DFT results

Au4InBi [R3], -1.5% biaxial strain in the (0001) plane / PBEsol (remark: doubtful) / energy relative to the unstrained structure 3.963 meV/atom
RhCuAl4 [I422], -1% uniaxial strain along [001] / PET-OMAD-S (machine-learned potential) / energy relative to the unstrained structure 0.647 meV/atom / uniaxial stress (tension positive) -1.436 GPa